formula	case	theory	remark	C_Q (e²qQ/h) of ²H [MHz]	quadrupolar asymmetry parameter ηQ
amorphous InGaZnO4 (cooled at 3 K/ps)	H atom (neighbours In at 1.97 Å (which has 5 O), In at 2.03 Å (6 O); nearest O at 2.55 and 2.55 Å) at an O vacancy holding two H (charge 0; as two H on metals; the missing O was bonded to 3 In and 1 Zn; nearest metals Zn at 1.9 Å, In at 2.2 Å, In at 2.2 Å, In at 2.3 Å and Ga at 3.1 Å)	r2SCAN	such values missed their lab check, which had only other elements; a learned potential made the glass	0.046	0.20